compound; case; method; remark; result
aqueous cleavage of the B-O bond of B(OH)2-OSi(OH)3 (a cluster model of borosilicate glass) by water (helped by NH4⁺); 3 further explicit waters, etchant at 1 mol/L, associative path; PBE0-D3(BJ)/SMD//B3LYP-D4; this method missed its lab check; "G_rel of the reactant complex (RC) at 25 °C, with the infinitely separated reactants set to zero 11.7 kJ/mol; activation free energy from the separated reactants to the first transition state (B–O bond formation) at 25 °C 45.5 kJ/mol; ΔG of the first intermediate (adduct) vs. separated reactants at 25 °C 36.8 kJ/mol; ΔG of the second intermediate vs. separated reactants (adduct, 25 °C) 47.6 kJ/mol; Gibbs free energy change from the isolated reactants to the third transition state (coupled B-O cleavage and H transfer) at 25 °C 56.8 kJ/mol; ΔG of the product complex vs. separated reactants (25 °C) 13.6 kJ/mol"
the aqueous cleavage of the Zr-O bond of ZrF3-OZr(OH)3 (a cluster model of ZrO2) by OH⁻; 3 further explicit waters, etchant at 1 mol/L, hydrolysis; ωB97M-V/SMD//B3LYP-D4; "this method missed its lab check; includes the metal's uptake of water; the metal may hold too few waters; forms with a further bridge, which can be much lower, were left out"; "G_rel of the reactant complex (RC) at 25 °C, with the infinitely separated reactants set to zero -140.4 kJ/mol; free energy change from the separate reactants to the Zr-O bond-breaking transition state at 25 °C -78.0 kJ/mol; ΔG of the product complex vs. separated reactants (25 °C) -124.4 kJ/mol"
breaking of the B–F bond in aqueous [BF3-F]⁻ by the OH⁻ ion; 3 further explicit waters, etchant at 1 mol/L, direct path with no adduct; r²SCAN-D4/SMD//B3LYP-D4; "this method missed its lab check; continuum solvation is poor at so high a charge"; "G_rel of the reactant complex (RC) at 25 °C, with the infinitely separated reactants set to zero 31.1 kJ/mol; relative free energy of the TS (B-O formation, B-F cleavage and H transfer, separated reactants = 0, 25 °C) 182.4 kJ/mol; ΔG of the product complex vs. separated reactants (25 °C) -9.6 kJ/mol"
aqueous oxidation of the Si-H bond of SiH(SiH3)2-H (a cluster model of silicon) by H2O2 with H3O⁺; 3 further explicit waters, etchant at 1 mol/L, its parts already together, one-step oxidation; DLPNO-CCSD(T)/CBS//B3LYP-D4 plus ωB97M-V/SMD solvation; this method missed its lab check; "G_rel of the reactant complex (RC) at 25 °C, with the infinitely separated reactants set to zero 23.7 kJ/mol; Gibbs energy barrier at 25 °C measured from the free reactants (Si-H and O-O bond scission, Si-O and H-O bond formation, transfer of 2 H) 132.0 kJ/mol; ΔG of the product complex vs. separated reactants (25 °C) -398.5 kJ/mol"
aqueous Si-Ge scission with F⁻ as the etching species (Si(GeH3)F2-GeH3 cluster for SiGe); 3 further explicit waters, etchant at 1 mol/L, associative path; LC-ωPBE-D3(BJ)/SMD//B3LYP-D4; this method missed its lab check; "G_rel of the reactant complex (RC) at 25 °C, with the infinitely separated reactants set to zero 35.4 kJ/mol; ΔG of the first intermediate (adduct) vs. separated reactants at 25 °C 1.1 kJ/mol; Gibbs free energy change ΔG on going from the separated reactants to the second TS (Si–Ge scission) at 25 °C 65.2 kJ/mol; Gibbs energy of the 2nd intermediate with respect to the infinitely separated reactants at 25 °C (bond ruptured, new group attached to the centre) 55.8 kJ/mol; ΔG(isolated reactants → IM3) at 25 °C (bond broken and new group on the center in IM3) 42.2 kJ/mol; Gibbs free energy of the fourth transition state (2 H transfers) relative to the separated reactants at 25 °C 40.7 kJ/mol"
Ga–P bond cleavage in Ga(OH)2(H2O)-PH2 (GaP cluster model) by acetic acid in aqueous solution; 3 further explicit waters, etchant at 1 mol/L, a path on which the metal first binds the new group; ωB97M-V/SMD//B3LYP-D4; "this method missed its lab check; includes the metal's uptake of water; the metal may hold too few waters"; "G_rel of the reactant complex (RC) at 25 °C, with the infinitely separated reactants set to zero -8.1 kJ/mol; activation free energy from the separated reactants to the first transition state (Ga–O bond formation) at 25 °C 24.2 kJ/mol; relative free energy ΔG of IM1 at 25 °C (bond still intact, new ligand other than water at the metal centre, separated reactants taken as zero) -21.8 kJ/mol; free energy of the hydrogen-transfer transition state TS2 with respect to the isolated reactants at 25 °C 51.8 kJ/mol; ΔG(IM2) relative to isolated reactants (bond unbroken, new metal-bound group other than H₂O, T = 25 °C) -2.6 kJ/mol; ΔG of the product complex vs. separated reactants (25 °C) -21.5 kJ/mol"
hydrolytic cleavage of the silicon–oxygen bond of the SiO2 model compound Si(OSiH3)2Cl-OSiH3 by H2O in an aqueous medium; 3 further explicit waters, in pure water, associative path; ωB97M-V/SMD//B3LYP-D4; this method missed its lab check; "G_rel of the reactant complex (RC) at 25 °C, with the infinitely separated reactants set to zero 27.7 kJ/mol; activation free energy from the separated reactants to the first transition state (Si–O bond formation) at 25 °C 47.2 kJ/mol; ΔG of the first intermediate (adduct) vs. separated reactants at 25 °C 38.9 kJ/mol; free energy of the hydrogen-transfer transition state TS2 with respect to the isolated reactants at 25 °C 67.0 kJ/mol; ΔG of the second intermediate vs. separated reactants (adduct, 25 °C) 57.6 kJ/mol; G(INT3, adduct) − G(separated reactants) at 25 °C 52.3 kJ/mol"
the aqueous cleavage of the Mo-O bond of MoO2(OH)-OMoO2OH (a cluster model of MoO3) by HCl; 3 further explicit waters, etchant at 1 mol/L, its parts already together, a path on which the metal first binds the new group; PBE0-D3(BJ)/SMD//B3LYP-D4; "this method missed its lab check; includes the metal's uptake of water; the metal may hold too few waters; forms with a further bridge, which can be much lower, were left out"; "G_rel of the reactant complex (RC) at 25 °C, with the infinitely separated reactants set to zero -10.1 kJ/mol; activation free energy from the separated reactants to the first transition state (Mo–Cl bond formation) at 25 °C 13.6 kJ/mol; relative free energy ΔG of IM1 at 25 °C (bond still intact, new ligand other than water at the metal centre, separated reactants taken as zero) -9.5 kJ/mol; free energy of the hydrogen-transfer transition state TS2 with respect to the isolated reactants at 25 °C 24.5 kJ/mol; ΔG(IM2) relative to isolated reactants (bond unbroken, new metal-bound group other than H₂O, T = 25 °C) 27.5 kJ/mol; ΔG(TS3, Mo–O cleavage) vs. separated reactants at 25 °C 72.9 kJ/mol"
aqueous cleavage of the Si-N bond of Si(OSi(OH)3)(OH)2-NHSiH3 (a cluster model of nitride with silica on it) by H3PO4; 3 further explicit waters, etchant at 1 mol/L, associative path; ωB97M-V/SMD//B3LYP-D4; this method missed its lab check; "G_rel of the reactant complex (RC) at 25 °C, with the infinitely separated reactants set to zero 20.0 kJ/mol; activation free energy from the separated reactants to the first transition state (Si–O bond formation) at 25 °C 30.5 kJ/mol; ΔG(INT) vs. separated reactants (adduct, 25 °C) -3.5 kJ/mol; Gibbs free energy change ΔG on going from the separated reactants to the second TS (Si–N scission) at 25 °C 7.9 kJ/mol; ΔG of the product complex vs. separated reactants (25 °C) -40.6 kJ/mol"
the aqueous cleavage of the Ge-Sn bond of Ge(OH)3-SnH3 (a cluster model of GeSn) by F⁻; 3 further explicit waters, etchant at 1 mol/L, associative path; ωB97M-V/SMD//B3LYP-D4; this method missed its lab check; "G_rel of the reactant complex (RC) at 25 °C, with the infinitely separated reactants set to zero 29.5 kJ/mol; activation free energy from the separated reactants to the first transition state (Ge–F bond formation) at 25 °C 43.9 kJ/mol; ΔG of the first intermediate (adduct) vs. separated reactants at 25 °C 37.6 kJ/mol; Gibbs free energy change ΔG on going from the separated reactants to the second TS (Ge–Sn scission) at 25 °C 96.3 kJ/mol; Gibbs energy of the 2nd intermediate with respect to the infinitely separated reactants at 25 °C (bond ruptured, new group attached to the centre) 92.6 kJ/mol; G_rel of the 3rd TS (Ge-O bond-forming step, T = 25 °C, zero at separated reactants) 97.9 kJ/mol"
H2O2-induced oxidation in water of the Ge–Si linkage in a Ge(SiH3)(OH)2–SiH3 cluster representing SiGe; 3 further explicit waters, etchant at 1 mol/L, multistep oxidation; LC-ωPBE-D3(BJ)/SMD//B3LYP-D4; this method missed its lab check; "G_rel of the reactant complex (RC) at 25 °C, with the infinitely separated reactants set to zero 20.2 kJ/mol; ΔG(separated reactants → TS1) for Si-O formation with 2 H transfers at 25 °C 89.4 kJ/mol; ΔG(IM1) vs. separated reactants (bond intact, 25 °C) 104.2 kJ/mol; Gibbs free energy change ΔG on going from the separated reactants to the second TS (Ge–Si scission) at 25 °C 97.4 kJ/mol; free energy of INT2 (bond broken, no replacement group bound) with respect to the isolated reactants at 25 °C 61.3 kJ/mol; Gibbs energy of the third transition state relative to the separated reactants (Ge-O forms, O-O breaks and 2 H transfers, 25 °C) 110.6 kJ/mol"
reaction of H3O⁺(aq) with the low-k SiOCH model cluster Si(OSiH3)2(OH)-CH3 that hydrolyzes the Si–C bond; 3 further explicit waters, etchant at 1 mol/L, dissociative path; ωB97M-V/SMD//B3LYP-D4; "this method missed its lab check; probably too high, as the hydronium must stay beside the bond"; "G_rel of the reactant complex (RC) at 25 °C, with the infinitely separated reactants set to zero 38.0 kJ/mol; Gibbs energy of the first transition state relative to the separated reactants (Si-C breaks and 3 H transfers, 25 °C) 193.6 kJ/mol; Gibbs energy of the first intermediate relative to the separated reactants (with the bond broken and nothing in its place, 25 °C) 177.3 kJ/mol; Gibbs energy of the second intermediate relative to the separated reactants (with the bond whole, 25 °C) 184.1 kJ/mol; ΔG of the product complex vs. separated reactants (25 °C) -43.5 kJ/mol"
the aqueous cleavage of the Si-Si bond of Si(OH)3-SiH3 (a cluster model of silicon) by water; 2 further explicit waters, in pure water, associative path; r²SCAN-D4/SMD//B3LYP-D4; this method missed its lab check; "G_rel of the reactant complex (RC) at 25 °C, with the infinitely separated reactants set to zero 8.8 kJ/mol; ΔG of the first intermediate (adduct) vs. separated reactants at 25 °C 81.1 kJ/mol; ΔG of the second intermediate vs. separated reactants (adduct, 25 °C) 61.6 kJ/mol; Gibbs energy of the third transition state relative to the separated reactants (Si-Si breaks, 25 °C) 88.0 kJ/mol; ΔG of the product complex vs. separated reactants (25 °C) -99.8 kJ/mol"
H3PO4-assisted SiF3-NH2 + H2O reaction (aqueous Si–N cleavage, silicon nitride cluster model); 3 further explicit waters, etchant at 1 mol/L, associative path; ωB97M-V/SMD//B3LYP-D4; this method missed its lab check; "G_rel of the reactant complex (RC) at 25 °C, with the infinitely separated reactants set to zero 32.2 kJ/mol; ΔG of the first intermediate (adduct) vs. separated reactants at 25 °C 29.2 kJ/mol; ΔG of the second intermediate vs. separated reactants (adduct, 25 °C) -38.4 kJ/mol; ΔG(TS3, Si–N cleavage) vs. separated reactants at 25 °C 6.8 kJ/mol; ΔG of the product complex vs. separated reactants (25 °C) -64.8 kJ/mol"
the aqueous cleavage of the Ti-N bond of Ti(OH)3-NHTi(OH)3 (a cluster model of the oxidised surface of a nitride of Ti) by NH3; 3 further explicit waters, etchant at 1 mol/L, a path on which the metal first binds the new group; r²SCAN-D4/SMD//B3LYP-D4; "this method missed its lab check; includes the metal's uptake of water; the metal may hold too few waters; forms with a further bridge, which can be much lower, were left out"; "G_rel of the reactant complex (RC) at 25 °C, with the infinitely separated reactants set to zero -34.3 kJ/mol; activation free energy from the separated reactants to the first transition state (Ti–N bond formation) at 25 °C 11.3 kJ/mol; ΔG of the intermediate vs. separated reactants (bond intact, new ligand other than H2O on the metal, 25 °C) -22.7 kJ/mol; Gibbs free energy change ΔG on going from the separated reactants to the second TS (Ti–N scission) at 25 °C -5.4 kJ/mol; ΔG of the product complex vs. separated reactants (25 °C) -68.4 kJ/mol"
the aqueous cleavage of the Si-O bond of Si(CH3)3-OSi(OH)3 (a cluster model of a silylated oxide or low-k film) by water (helped by H3PO4); 3 further explicit waters, etchant at 1 mol/L, direct path with no adduct; LC-ωPBE-D3(BJ)/SMD//B3LYP-D4; this method missed its lab check; "G_rel of the reactant complex (RC) at 25 °C, with the infinitely separated reactants set to zero 30.5 kJ/mol; Gibbs free energy of the transition state (Si–O formation, Si–O cleavage and 2 H transfers) relative to the separated reactants at 25 °C 97.5 kJ/mol; ΔG of the product complex vs. separated reactants (25 °C) 21.9 kJ/mol"